Calculated properties

With r2SCAN+U, we obtain for a (10-1)-oriented Bi2 Mn1 O6 Ti1 surface (P2_1) a specific surface energy of 0.71 J m⁻².
With r2SCAN+rVV10, we obtain for a (001)-oriented Te4 Tl1 Y1 surface (P4/nmm) a specific surface energy of 0.18 J m⁻².
With r2SCAN+U, we obtain for the (110) surface of CrTaO4 (P-421m) a specific surface energy of 1.18 J m⁻².
Calculations on a (111)-oriented B4 Co7 Zn1 surface (Amm2) with r²SCAN yield a specific surface energy of 2.55 J m⁻².
Calculations on the (131) surface of BaAg2P4 (Fddd) with r2SCAN+rVV10 yield a specific surface energy of 0.76 J m⁻².
Calculations on a (010)-oriented Al1 Be2 F7 surface (C2) with r²SCAN yield a specific surface energy of 0.77 J m⁻².
With r2SCAN+rVV10, we obtain for the (001) facet of arsenic oxychloride (AsOCl) (P2_12_12_1) a specific surface energy of 0.20 J m⁻².
Calculations on a (110)-oriented B1 Cd1 Cu1 S3 surface (Cc) with r2SCAN+rVV10 (remark: may be polar) yield a specific surface energy of 0.67 J m⁻².
With r2SCAN+rVV10, we obtain for the (10-1) surface of CsW(O2)F5 (C2) (remark: perhaps lowered by a distortion) a specific surface energy of 0.20 J m⁻².
Calculations on a (11-2)-oriented Al1 Cu4 Si1 surface (C2/m) with r²SCAN yield a specific surface energy of 0.91 J m⁻².
Calculations on the (111) surface of Nb3Ag (Pm-3n) with r2SCAN+rVV10 yield a specific surface energy of 2.37 J m⁻².
Calculations on the (010) surface of PaTe5 (Cmcm) with r2SCAN+rVV10 yield a specific surface energy of 0.15 J m⁻².
Calculations on a (010)-oriented Cd1 Cu1 Rb1 Te2 surface (Pnma) with r2SCAN+rVV10 yield a specific surface energy of 0.38 J m⁻².
With r²SCAN, we obtain for the (001) facet of calcium metagermanate (CaGeO3) (I4_1/a) (remark: may be polar) a specific surface energy of 1.37 J m⁻².
Calculations on the (10-12) surface of KHg2AlTe4 (P3121) with r²SCAN yield a specific surface energy of 0.21 J m⁻².
With r²SCAN, we obtain for a (10-12)-oriented In1 N2 Y1 surface (P3m1) (remark: may be polar) a specific surface energy of 1.82 J m⁻².
Calculations on a (01-15)-oriented Co4 Mn1 surface (R-3m) with r²SCAN yield a specific surface energy of 2.32 J m⁻².
Calculations on the (210) facet of lead titanate (PbTiO3) (P4_122) with r²SCAN yield a specific surface energy of 0.86 J m⁻².
With PBEsol, we obtain for the (100) surface of U2Cr2C3 (C2/m) (no spin) a specific surface energy of 2.79 J m⁻².
With r2SCAN+rVV10, we obtain for a (0001)-oriented P3 Pb4 Sb1 surface (P-3) a specific surface energy of 0.18 J m⁻².
With PBEsol, we obtain for the (211) surface of OsIr3Al4 (Im-3m) a specific surface energy of 2.93 J m⁻².
Calculations on a (11-20)-oriented Ge1 Sn1 Te2 surface (R3m) with r²SCAN yield a specific surface energy of 0.36 J m⁻².
With r²SCAN, we obtain for a (105)-oriented Al1 Si2 surface (I4_1/amd) a specific surface energy of 0.91 J m⁻².
With r²SCAN, we obtain for a (170)-oriented Nb6 Si5 surface (Ibam) a specific surface energy of 2.27 J m⁻².